1. InBP<sub>2</sub> (R3m): DFT (PBEsol) electronic DOS in a window of about ±0.2 eV centered on the Fermi energy 0.124 states/eV per atom, shear modulus (VRH average) 39.60 GPa, Young's modulus (Voigt–Reuss–Hill average) 102.9 GPa, elastic stiffness constant C<sub>11</sub> 122.1 GPa, elastic stiffness constant C<sub>12</sub> 49.72 GPa, elastic stiffness constant C<sub>13</sub> 54.60 GPa
2. Ta2Nb2CN3 (P-3m1): DFT (PBEsol) electronic DOS in a window of about ±0.2 eV centered on the Fermi energy 0.352 states/eV per atom
3. LaPt<sub>2</sub>PdSi<sub>2</sub> (P-3m1), (10-10) face, 10.9 Å film: r2SCAN meta-GGA electronic DOS in a window of about ±0.2 eV centered on the Fermi energy 0.431 states/eV per atom
4. Pd5Ag4 (I4/mmm), (100) surface, 8.4 Å film: DFT (PBEsol) electronic DOS in a window of about ±0.2 eV centered on the Fermi energy 0.832 states/eV per atom
5. Mg2Rh (I4/mmm), (110) surface, 11.2 Å film: rVV10 (remark: doubtful) electronic DOS in a window of about ±0.2 eV centered on the Fermi energy 0.471 states/eV per atom
6. TiSe<sub>2</sub> (P6<sub>3</sub>/mmc), 2D sheet, 2 layers: DFT-LDA electronic DOS in a window of about ±0.2 eV centered on the Fermi energy 0.391 states/eV per atom
7. CeSi (Pnma): r²SCAN+SOC electronic DOS in a window of about ±0.2 eV centered on the Fermi energy 2.186 states/eV per atom, highest spin magnetic moment among all atomic sites 0.790 μ_B, largest single-atom μ<sub>orb</sub> (magnitude) 0.288 μ_B
8. ScNi (Pm-3m), (110) face, 4.4 Å film: DFT-LDA electronic DOS in a window of about ±0.2 eV centered on the Fermi energy 0.758 states/eV per atom
9. Y<sub>3</sub>PSe<sub>2</sub>, slab cut parallel to the (10-10) plane, about 14 Å thick ({211} on the underlying cubic axes), with Sc for the outermost Y: r2SCAN meta-GGA electronic DOS in a window of about ±0.2 eV centered on the Fermi energy 0.428 states/eV per atom
10. Ta<sub>5</sub>Au (Cmmm), (100) face, 5.1 Å film: HISS electronic DOS in a window of about ±0.2 eV centered on the Fermi energy 0.617 states/eV per atom
11. SrNiAl<sub>2</sub> (R-3m), (11-20) face, 6.3 Å film: HSE06 hybrid DFT (remark: doubtful) electronic DOS in a window of about ±0.2 eV centered on the Fermi energy 0.540 states/eV per atom
12. TaWSe<sub>4</sub> (Pmma), 2D sheet, 1 layer: DFT-LDA electronic DOS in a window of about ±0.2 eV centered on the Fermi energy 0.507 states/eV per atom
13. CuPtSb (Cmce), (001) face, 12.9 Å film: HSE12s electronic DOS in a window of about ±0.2 eV centered on the Fermi energy 0.422 states/eV per atom
14. LaAg8Te6 (R-3), (10-11) surface, 12.6 Å film: DFT (PBEsol) electronic DOS in a window of about ±0.2 eV centered on the Fermi energy 0.353 states/eV per atom
15. YPd<sub>2</sub>Au<sub>8</sub>, slab cut parallel to the (100) plane, about 7 Å thick (on the ordered crystal's own axes): WC+SOC (remark: doubtful) electronic DOS in a window of about ±0.2 eV centered on the Fermi energy 0.440 states/eV per atom
16. CsRu<sub>2</sub>As<sub>2</sub> (I4/mmm): r2SCAN meta-GGA electronic DOS in a window of about ±0.2 eV centered on the Fermi energy 0.640 states/eV per atom